Calculated properties

Calculations on the gas-phase ion-pair formation e⁻ + W(tBu)F5 → WF5⁻ + tBu⁺ + e⁻ with ωB97M-V//ωB97X-D3(BJ) (remark: not checked against measurements) yield a thermodynamic threshold (T = 0 K) of 5.93 eV.
With r2SCAN+rVV10, we obtain for a C atom (bonded to 3 H and O; one of 3 alike) of gaseous trimethoxyphosphine (P(OMe)3) (isolated molecule) a bond length d(C-H) of 1.09 angstrom and a bond length d(C-O) of 1.43 angstrom.
Calculations on an In atom (bonded to 5 O at 2.07 to 2.20 Å) in amorphous oxide with a metal composition of In:Ga:Zn = 10:1:1 (defect-free, quenched sample 2) with DFT-r2SCAN (remark: such values missed their lab check, which had only other elements; a learned potential made the glass) yield a ¹¹⁵In NMR quadrupolar coupling parameter C_Q of -159 MHz and an EFG asymmetry parameter η of 0.71.
Calculations on a Ga atom (neighbours O at 1.82, 1.84, 1.86 and 1.88 Å; nearest metal Zn at 2.80 Å; 2.32 Å from the defect) at an O vacancy (charge +1; the missing O was bonded to 1 Ga and 3 Zn; nearest metals Zn at 1.4 Å, Zn at 2.1 Å, Zn at 2.2 Å, Ga at 2.3 Å and Zn at 3.4 Å) in amorphous Ga-Zn-O with Ga:Zn = 1:5 with DFT-r2SCAN (remark: not checked against measurements; a learned potential made the glass; this method's Ga and In couplings were 30 to 70% too small in two measured radicals; the isotropic part lacks core polarization; this form is never the stable one in HSE06) yield a ⁶⁹Ga isotropic HFC constant of -36.8 MHz, a smallest-magnitude principal component of the ⁶⁹Ga HFC tensor of -35.4 MHz, a ⁶⁹Ga hyperfine coupling Ayy (intermediate-magnitude principal value) of -37.4 MHz and a largest-magnitude principal value of the ⁶⁹Ga hyperfine tensor of -37.7 MHz.
With r2SCAN-D4//PBE0-D3(BJ), we obtain for the gas-phase reaction SnMe3(CH2tBu) → SnMe3 + CH2tBu a bond strength as the dissociation enthalpy at T = 298 K of 251.6 kJ/mol.
With PBE0-D3(BJ) on r2SCAN+rVV10 geometries, we obtain for the reaction Si-H + H2O → Si-OH + H2 of one molecule with one Si-H bond in amorphous Si:H at 10 at.% H concentration (cell composition H12Si108) (at one 1.5 Å bond picked as typical, with the attacked Si bonded to 2 H and 2 Si, and the leaving H to 1 Si) (remark: barely checked against measurements; a learned potential made the glass; some cells of the glass have a lower form; probably about 0.2 eV too low, to judge by coupled cluster on molecules) a transition state energy ETS (referenced to the free gas and pristine glass) of 1.39 eV.
With LAK on r2SCAN geometries, we obtain for an In atom (bonded to 4 O; 2.81 Å from the defect) at interstitial H (charge +1; as a hydroxyl; nearest metals In at 2.6 Å, In at 2.6 Å, In at 2.8 Å, In at 2.8 Å and In at 3.5 Å) in In2O3 with an amorphous structure (remark: such values missed their lab check, which had only other elements; a learned potential made the glass) a ¹¹⁵In NMR quadrupolar coupling parameter C_Q of 185 MHz.
Calculations on an O atom (bonded to 1 In and 2 Zn; to 1 In, 1 Ga and 2 Zn without the defect; 1.54 Å from the defect) at interstitial H (charge -1; as a hydroxyl; nearest metals Zn at 2.3 Å, Ga at 2.3 Å, Zn at 2.6 Å, Zn at 2.7 Å and In at 2.7 Å) in amorphous In-Ga-Zn oxide (In:Ga:Zn = 4:2:3) with LAK on r2SCAN geometries (remark: such values missed their lab check; a learned potential made the glass; metals trap two of the electrons, and in HSE06 such forms are almost never as stable as charge +1) yield a ¹⁷O C_Q of 3.50 MHz.
With DFT-r2SCAN, we obtain for Cl segregated at the Σ9 (114)[1-10] symmetric tilt grain boundary in fcc Ir (substituting on the most compressed Ir site, one solute atom per 1.25 nm²) (remark: this method missed its lab check) a segregation energy relative to a substitutional site in bulk Ir (negative = favorable segregation) of -0.45 eV.
Calculations on clean, flat face-centered cubic Rh(511) surface (primitive surface cell) with PBEsol + Boltzmann transport (remark: the same calculation in r2SCAN missed its lab check) yield a surface diffuseness 1 − p (0 = fully specular) of 0.755, a direction-averaged (ρ − ρ_bulk)·d per surface of a thick film of 4.95 μΩ cm nm, a resistivity increase due to surface scattering times film thickness, per surface, for thick films carrying current along [01-1] of 3.93 μΩ cm nm, a resistivity increase due to surface scattering times film thickness, per surface, for thick films carrying current along [2-5-5] of 5.98 μΩ cm nm, a complement of the specularity parameter, 1 - p, before structural relaxation (0 for specular scattering) of 0.727 and a thickness-normalized surface resistivity contribution, Δρ·t per surface, thick film, hypothetical perfectly diffuse surface of 6.56 μΩ cm nm.
With PBEsol ΔSCF on r2SCAN geometries, we obtain for carbon substituting for boron in h-boron nitride (at the measured lattice, charge +1, atom: C with 3 N at 1.37 Å, part of the defect) (remark: such values missed their lab check) a C 1s core-level shift with respect to C_N in the -1 charge state of 9.73 eV.
Calculations on lanthanum substituting for silicon in zirconium orthosilicate (ZrSiO4) (I4_1/amd, no. 141) (with the pure elements as reservoirs) with DFT-HSE06 (remark: a hybrid suits this metal reservoir poorly; not checked against measurements) yield a formation energy with the Fermi level at midgap of 4.40 eV, a q minimizing the formation energy E_f(q) at EF = Eg/2 above the VBM of -1 e, a ΔEf(q = +3) with the Fermi energy at the VBM of 2.19 eV, a ΔEf(q = +2) with the Fermi energy at the VBM of 2.82 eV, a ΔEf(q = +1) with the Fermi energy at the VBM of 3.49 eV and a ΔEf(q = -1) with the Fermi energy at the VBM of 7.63 eV.
Calculations on a Ga atom (neighbours O at 1.82, 1.85 and 1.87 Å; H at 1.59 Å; nearest metal Zn at 3.03 Å; 1.59 Å from the defect) at an O vacancy holding one H (charge -1; as H on metal; the missing O was bonded to 1 In, 1 Ga and 2 Zn; nearest metals In at 1.9 Å, Ga at 1.9 Å, Zn at 2.4 Å, Zn at 2.4 Å and Zn at 3.4 Å) in amorphous oxide with a metal composition of In:Ga:Zn = 2:1:3 with HSE06 ΔSCF on r2SCAN geometries (remark: not checked against measurements; a learned potential made the glass; it may ionize in a larger cell; metals trap two of the electrons, and in HSE06 such forms are almost never as stable as charge +1; without the cell's charged background, about 0.2 eV higher per unit of positive charge) yield a ΔBE(Ga 2p) relative to the Ga mean in the defect-free film of 0.12 eV.
Calculations on the gas-phase ion-pair formation e⁻ + PhCN → C7H4N⁺ (SMILES N#Cc1[c]cccc1) + H⁻ + e⁻ (parent molecule: benzonitrile) with PBE0-D3(BJ)//ωB97X-D3(BJ) (remark: not checked against measurements) yield a thermodynamic threshold (T = 0 K) of 13.19 eV.
Calculations on the gas-phase reaction ZnMe(nPr) → ZnHMe + propene with CCSD(T)//PBE0-D3(BJ) (remark: not checked against measurements) yield a ΔH_rxn at 298 K of 99.1 kJ/mol.
With PBE0-D3(BJ)//ωB97X-D3(BJ), we obtain for the product complex of the gas-phase reaction Si(CH3)2(N(CH3)2)2 + Si(CH3)(OSiH3)3 → Si(CH3)3(N(CH3)2) + Si(OSiH3)3(N(CH3)2) (singlet; second reactant: a molecular model of a methyl; surface modeled: a low-k organosilicate) (remark: not checked against measurements) an enthalpy at 298 K with respect to the infinitely separated reactants of -22.4 kJ/mol.
With DFT-r2SCAN, we obtain for an O atom (bonded to 1 In, 1 Ga and 1 Zn; 3.62 Å from the defect) at an O vacancy holding two H (charge 0; as two H on metals; the missing O was bonded to 3 Zn; nearest metals Zn at 1.6 Å, Zn at 2.1 Å, Zn at 2.3 Å, Zn at 3.1 Å and In at 3.7 Å) in amorphous phase of InGaZnO4 (270 K/ps quench) (remark: such values missed their lab check; a learned potential made the glass) a ¹⁷O C_Q of 3.54 MHz and an EFG asymmetry parameter η of 0.14.
With r2SCAN ΔSCF on HSE06 geometries, we obtain for an O atom (bonded to 2 Si at 1.61 to 1.62 Å with an angle of 130°; 4.9 Å into the amorphous SiO2 from the interface) in a stack of atomistic model 2 of SiO2 on the (111) surface of silicon (remark: atoms' shifts narrowly missed their lab check; one small model of the interface) an O 1s BE shift (reference: mean peak position inside the amorphous SiO2 film) of -0.17 eV.
Calculations on the reaction O-[C3H9Si]* + Hf(NMe2)4 → O-Hf(NMe2)3* + [C3H9Si]NMe2 (Hf(NMe2)4 = tetrakis(dimethylamido)hafnium) at a full inhibitor layer of (dimethylamino)trimethylsilane (bound by SiMe3(NMe2) + H* → SiC3H9* + C2H7N; 2.5 per nm²) on disordered RuO2 on Ru(0001) with an OH density of 3.8 nm⁻² (ruthenium native-oxide model) (1.57 nm² cell, gas at 10 Pa) with transition-state theory on r2SCAN+rVV10 (remark: not checked against measurements; a structure isn't fully relaxed; an upper limit; from a constrained structure, not a true saddle; one patch of a glass that a learned potential made; the final products' energy is unknown; the true top may be higher; with estimated vibrations) yield a log10 of the site-normalized net reaction rate in s⁻¹ at 150 °C, with competing channels neglected of -24.9, a log10 of the site-normalized net reaction rate in s⁻¹ at 250 °C, with competing channels neglected of -21.1 and a log10 of the site-normalized net reaction rate in s⁻¹ at 350 °C, with competing channels neglected of -18.6.
With rev-vdW-DF2//r2SCAN+rVV10, we obtain for the reaction O-H* + O-WF5* → (O)2WF4* + HF (later ligand exchange; following O-H* + WF6 → O-WF5* + HF; the grafted W is bonded to one O of the surface) on hydroxylated α-Al2O3(0001), with 15.3 bridging OH per nm² (1.37 nm² cell) (remark: r2SCAN+rVV10 missed its lab check on barriers) an energy barrier of 1.30 eV and a barrier for the back reaction of the adsorbed products of 1.63 eV.
With r2SCAN+rVV10//rev-vdW-DF2, we obtain for AlH(CH3)2Cl* dissociation into AlH(CH3)Cl* and CH3* on the Al/Ir-terminated IrAl(110) surface (remark: the same calculation in rev-vdW-DF2 missed its lab check; a bond is so stretched that an adsorbate may be little more than its pieces; the barrier may be far too high, as the path may not begin at the reactant's lowest pose; no saddle, as the path falls straight to the products) an Ea along the proposed path (from the adsorbed reactant) of 0.15 eV.
Calculations on an H atom (neighbours In at 1.78 Å (which has 4 O); nearest O at 2.58 and 2.73 Å) at interstitial H (charge -1; as H on metal; nearest metals In at 1.8 Å, In at 2.6 Å, In at 3.2 Å, In at 3.4 Å and Ga at 3.4 Å) in amorphous oxide with a metal composition of In:Ga:Zn = 1:2:1 with DFT-r2SCAN (remark: such values missed their lab check, which had only other elements; a learned potential made the glass; usually not the lowest form at this charge) yield a ²H quadrupolar coupling constant (C_Q) of 0.048 MHz and an EFG asymmetry parameter η of 0.10.
With r2SCAN+rVV10, we obtain for dysprosium-doped ZrO2, monoclinic P21/c polymorph, 6.25% cation-site substitution, 1.56% of O sites vacant as compensation (stress-free, one quasi-random Zr30Dy2O63 cell) a mean Bader net atomic charge on dysprosium of 2.20 e, a mean Bader net atomic charge on zirconium of 2.68 e and a mean Bader net atomic charge on oxygen of -1.35 e.
Calculations on the vapor-phase elimination of atomic I from SnHI3 to give SnHI2 with ωB97M-V//ωB97X-D3(BJ) (remark: not checked against measurements) yield a dissociation energy at 0 K of 2.40 eV.
With r2SCAN+rVV10, we obtain for the band of the scissor of CH2 bonded to two C (mixed with the antisymmetric deformation of CH3 bonded to C; one mode per cell) at the reacting site after the step Si-H* + Si(nPr)Cl3 → Si-Si(nPr)Cl2* + HCl on H-passivated Si(100)-2×1 surface made up of H–Si–Si–H dimers (1.2 nm² cell) (remark: the product may have lower forms) a harmonic vibrational wavenumber ν̃ of 1471 cm⁻¹.
Calculations on the gas-phase reaction Ir(MeCp)(chd) → IrH(chd) + cyclo[C(CH2)CHCHCHCH] (chd: 1,3-cyclohexadiene) with r2SCAN+rVV10//PBE0-D3(BJ) (remark: the same calculation in ωB97M-V missed its lab check on main-group barriers; the saddle lies below the separated products; a bond opens before this saddle, over an unknown barrier) yield a ΔH‡ at 298 K for one step of 180.5 kJ/mol.
With DFT-PBEsol, we obtain for gallium hopping between interstitial positions in alpha-quartz silicon dioxide (path: the lowest for long-range travel along one line, charge +1) (remark: not checked against measurements) a lowest eigenvalue of the saddle-point elastic dipole tensor relative to the orientation-averaged ground state (positive for lattice expansion) of -3.6 eV, a middle eigenvalue of ΔP = P_saddle − ⟨P_ground state⟩, with ⟨ ⟩ the average over orientations (positive for lattice expansion) of 0.5 eV and a max. principal value of the migration dipole tensor, transition state minus orientational average of the ground state (> 0 for expansion) of 3.5 eV.
Calculations on an O atom (bonded to 3 Ga; 3.39 Å from the defect) at an O vacancy (charge +2; the missing O was bonded to 3 Ga; nearest metals Ga at 2.1 Å, Ga at 2.4 Å, Ga at 3.0 Å, Ga at 3.2 Å and Ga at 3.5 Å) in Ga2O3 with an amorphous structure with DFT-r2SCAN (remark: not checked against measurements; a learned potential made the glass; the structure isn't a minimum in HSE06; includes a lasting rearrangement of the glass; without the cell's charged background, about 0.2 eV higher per unit of positive charge; with the core hole its sign may differ) yield an initial-state O 1s core-level binding energy shift relative to the O average in the defect-free film of 0.23 eV and a ΔEB(O 1s, initial state) with respect to the same site in the defect-free cell of -0.02 eV.
Calculations on gaseous MgFCl⁻ (doublet, anion of: chlorofluoromagnesium) with ωB97X-D3(BJ) yield an internuclear separation R(Mg–F) of 1.820 angstrom, an internuclear separation R(Mg–Cl) of 2.313 angstrom and a ∠Cl–Mg–F of 120 deg.
With DFT-r2SCAN, we obtain for the 36 In atoms in amorphous oxide with a metal composition of In:Ga:Zn = 3:1:2 (defect-free, quenched sample 3) (remark: such values missed their lab check, which had only other elements; a learned potential made the glass) an overall mean magnitude of the ¹¹⁵In NMR quadrupolar coupling C_Q of 197 MHz, a mean abs(C_Q) of ¹¹⁵In (17 sites, In–O CN = 5) of 209 MHz and a mean abs(C_Q) of ¹¹⁵In (18 sites, In–O CN = 6) of 189 MHz.
Calculations on (110)-oriented NiAl with Al(N(CH3)2)2Cp adsorbed on its Al/Ni-terminated surface with rev-vdW-DF2 (remark: this method missed its lab check on binding energies) yield a ΔG_ads (harmonic approximation, 200 °C, 10 Pa) of -0.79 eV, a ΔG_ads (harmonic approximation, 300 °C, 10 Pa) of -0.45 eV and a ΔG_ads (harmonic approximation, 400 °C, 10 Pa) of -0.12 eV.
Calculations on B2 adsorbed on Si-terminated C54-TiSi2(111) with rev-vdW-DF2 yield a net adsorbate charge (Bader partitioning of the electron density) of -2.14 e, a work function change upon adsorption at one adsorbate per 1.36 nm² of 0.08 eV and a harmonic ν_max of the adsorbate of 858 cm⁻¹.